Calculated properties

Compound	Symmetry	System	Theory	Result
G-phase Zr6Co7Al16	-	-0.5% uniaxial strain along [001]	PBEsol	density of states within about 0.4 eV of the Fermi level 0.710 states/eV per atom; energy relative to the unstrained cell -0.541 meV/atom; uniaxial stress, positive in tension 0.337 GPa
SbGa3P3As	Cm	-	PBE	density 4.504 g/cm³; mean distance to the nearest neighbour 2.430 Å; lattice constant a 14.27 Å; lattice constant b 3.929 Å; lattice constant c 6.954 Å; β of the conventional cell 109.4 °